DFT results

rhombohedral ordered ZnS0.4Se0.2Te0.4 (R3m, #160), uniaxial ε_[1-100] = +1.5%, ε_⊥ = 0
functional: GW (G₀W₀@PBEsol)
computed smallest valence-to-conduction band gap at the same k-point: 1.142 eV

orthorhombic Al2S2Se (Immm, #71)
functional: HSE06
density: 3.414 g cm⁻³
average nearest-neighbor distance ⟨d_NN⟩: 2.405 Å
unit-cell edge length a: 3.498 Å
unit-cell parameter b: 4.860 Å
c: 11.27 Å
⟨d⟩ from the Al site to its 6 NNs: 2.457 Å

trigonal ordered Mg0.25Hg0.125Zn0.625S (P3m1, #156)
functional: SG4
cell volume per atom: 20.7 A^3/atom

tetragonal Pt2ScZn (I4/mmm, #139), -0.75% [100] uniaxial strain
functional: MACE-MPA-0 (machine-learned potential)
E_strain: 0.344 meV/atom
applied uniaxial stress (σ > 0 for tension): -0.901 GPa

PdCdF6 (R-3)
functional: PBEsol
lowest zone-centre optic mode frequency (negative when imaginary): 113.0 cm^-1

monoclinic Ge4HfSc (Pm, #6)
functional: BEEF-vdW
cell volume per atom: 18.4 A^3/atom

tetragonal Ag3PdTi4 (P4/mmm, #123)
functional: PBEsol
cell volume per atom: 15.9 A^3/atom

trigonal MgPb3Se6Sn2 (P3m1, #156), applied [11-20]–[1-100] shear of +5.4%
functional: HISS
remark: doubtful: the cells may differ in a second way, such as a distortion that only some of them made, so their differences needn't come from the stated change
computed smallest valence-to-conduction band gap at the same k-point: 0.564 eV
E_strain: 4.605 meV/atom
τ: 1.055 GPa

TaNbCu3Al3 (P4mm)
functional: mBEEF
cell volume per atom: 14.4 A^3/atom

cubic ordered Cd0.25Hg0.75S (P-43m, #215)
functional: PBEsol
E_form: -0.31 eV atom⁻¹

tetragonal CsF5Pb2 (I4/mmm, #139)
functional: HISS
computed bandgap: 5.28 eV

cubic AgCuInY (F-43m, #216)
functional: SCAN
computed bandgap: 0.00 eV

hexagonal Al3Sc4 (P6/mmm, #191)
functional: HSE06
average DOS within approximately ±0.2 eV of the Fermi level: 0.832 states/eV per atom

Ta3W2Co (P4/mmm), on the lattice of Ta3W2Mo
functional: r2SCAN
lowest zone-centre optic mode frequency (negative when imaginary): 64.17 cm^-1

tetragonal GaPSe4 (P-42c, #112)
functional: EV93
computed smallest valence-to-conduction band gap at the same k-point: 2.209 eV

rhombohedral BiLaMg2O6 (R-3, #148)
functional: HSE06
cell volume per atom: 13.6 A^3/atom